First-principles data

Q: What does LAK on r2SCAN geometries give for an O atom (bonded to 1 In, 2 Ga and 1 Zn at 1.92 to 2.15 Å) in InGaZnO4 (amorphous) (pristine structure from quench run 5) (remark: such values missed their lab check; a learned potential made the glass)?
A: The NQCC C_Q for ¹⁷O is 1.31 MHz.

Task: estimate the r2SCAN with semicore states result for an O atom (bonded to 1 Ga and 2 Zn at 1.82 to 2.06 Å) in a-In–Ga–Zn–O with cation ratio In:Ga:Zn = 1:3:2 (pristine structure from quench run 1) (remark: such values missed their lab check; a learned potential made the glass).
Answer: NQCC C_Q for ¹⁷O 5.63 MHz

Task: estimate the r2SCAN with semicore states result for an O atom (bonded to 2 In and 2 Zn at 1.98 to 2.23 Å) in a-In–Ga–Zn–O with cation ratio In:Ga:Zn = 2:1:2 (pristine structure from quench run 2) (remark: such values missed their lab check; a learned potential made the glass).
Answer: NQCC C_Q for ¹⁷O -1.90 MHz

Task: estimate the LAK on r2SCAN geometries result for an O atom (bonded to 3 In and 1 Zn; 2.63 Å from the defect) at an O vacancy holding two H (charge +2; as one H on metal and a hydroxyl; the missing O was bonded to 3 In and 1 Zn; nearest metals Zn at 1.9 Å, In at 2.1 Å, In at 2.2 Å, In at 2.4 Å and In at 3.6 Å) in a-In–Ga–Zn–O with cation ratio In:Ga:Zn = 4:1:1 (remark: such values missed their lab check; a learned potential made the glass).
Answer: NQCC C_Q for ¹⁷O 4.67 MHz

Q: What does HSE06 on r2SCAN geometries give for an O atom (bonded to 4 Zn; 2.72 Å from the defect) at an O vacancy (charge 0; the missing O was bonded to 1 In and 3 Zn; nearest metals Zn at 1.6 Å, Zn at 1.8 Å, In at 1.9 Å, Zn at 3.1 Å and Zn at 3.2 Å) in amorphous In-Zn oxide (In:Zn = 1:3) (remark: such values missed their lab check; a learned potential made the glass; it may ionize in a larger cell)?
A: The NQCC C_Q for ¹⁷O is -1.50 MHz.

Q: What does HSE06 on r2SCAN geometries give for an O atom (bonded to 2 In, 1 Ga and 1 Zn at 1.88 to 2.27 Å) in a-In–Ga–Zn–O with cation ratio In:Ga:Zn = 3:1:2 (pristine structure from quench run 2) (remark: such values missed their lab check; a learned potential made the glass; the sign means little, as η is near 1)?
A: The NQCC C_Q for ¹⁷O is 2.28 MHz.

Task: estimate the DFT (r2SCAN) result for an O atom (of a hydroxyl; neighbours Ga at 1.90 Å (which has 5 O), Ga at 2.01 Å (6 O); H at 0.969 Å; 0.97 Å from the defect) at interstitial H (charge +1; as a hydroxyl; nearest metals Ga at 2.3 Å, Ga at 2.6 Å, Ga at 2.7 Å, Ga at 2.8 Å and Ga at 2.9 Å) in Ga2O3 (amorphous) (remark: such values missed their lab check; a learned potential made the glass; includes a lasting rearrangement of the glass).
Answer: NQCC C_Q for ¹⁷O -7.17 MHz and electric field gradient asymmetry parameter 0.53

Task: estimate the HSE06 on r2SCAN geometries result for an O atom (bonded to 3 In; 3.29 Å from the defect) at an O vacancy (charge 0; the missing O was bonded to 3 In and 1 Ga; nearest metals Ga at 1.6 Å, In at 1.9 Å, In at 2.4 Å, In at 2.5 Å and In at 3.7 Å) in amorphous indium gallium oxide with an atomic In:Ga ratio of 3:1 (remark: such values missed their lab check; a learned potential made the glass).
Answer: NQCC C_Q for ¹⁷O 2.87 MHz

Q: What does DFT (r2SCAN) give for an O atom (of a hydroxyl; neighbours Zn at 1.97 Å (which has 4 O), In at 2.15 Å (5 O), Zn at 2.24 Å (4 O); H at 1.005 Å; 1.0 Å from the defect) at interstitial H (charge +1; as a hydroxyl; nearest metals Zn at 2.4 Å, In at 2.5 Å, Zn at 2.6 Å, In at 2.7 Å and Ga at 3.0 Å) in amorphous In-Ga-Zn oxide (In:Ga:Zn = 4:2:3) (remark: such values missed their lab check; a learned potential made the glass; the sign means little, as η is near 1)?
A: The NQCC C_Q for ¹⁷O is -4.65 MHz and the electric field gradient asymmetry parameter is 0.92.

Q: What does LAK on r2SCAN geometries give for an O atom (bonded to 1 Ga and 3 Zn; 3.77 Å from the defect) at interstitial H (charge -1; as a hydroxyl; nearest metals Zn at 2.4 Å, Zn at 2.5 Å, In at 2.6 Å, In at 2.6 Å and In at 2.7 Å) in a-In–Ga–Zn–O with cation ratio In:Ga:Zn = 2:1:3 (remark: such values missed their lab check; a learned potential made the glass; metals trap two of the electrons, and in HSE06 such forms are almost never as stable as charge +1; includes a lasting rearrangement of the glass)?
A: The NQCC C_Q for ¹⁷O is -2.41 MHz.

Task: estimate the DFT (r2SCAN) result for an O atom (bonded to 1 In, 1 Ga and 1 Zn; to 1 In, 1 Ga and 2 Zn without the defect; 3.66 Å from the defect) at interstitial H (charge -1; as a hydroxyl; nearest metals Zn at 2.3 Å, Zn at 2.4 Å, Ga at 2.7 Å, Zn at 2.7 Å and Ga at 2.7 Å) in a-In–Ga–Zn–O with cation ratio In:Ga:Zn = 2:2:1 (remark: such values missed their lab check; a learned potential made the glass; the structure isn't a minimum in HSE06; metals trap two of the electrons, and in HSE06 such forms are almost never as stable as charge +1).
Answer: NQCC C_Q for ¹⁷O 5.94 MHz and electric field gradient asymmetry parameter 0.18

Q: What does DFT (r2SCAN) give for an O atom (bonded to 1 In and 2 Zn; 2.93 Å from the defect) at interstitial H (charge -1; as H on metal; nearest metals Zn at 1.7 Å, Zn at 1.7 Å, Zn at 2.7 Å, In at 2.9 Å and Zn at 3.0 Å) in a-In–Ga–Zn–O with cation ratio In:Ga:Zn = 1:1:2 (remark: such values missed their lab check; a learned potential made the glass; usually not the lowest form at this charge)?
A: The NQCC C_Q for ¹⁷O is 5.77 MHz and the electric field gradient asymmetry parameter is 0.44.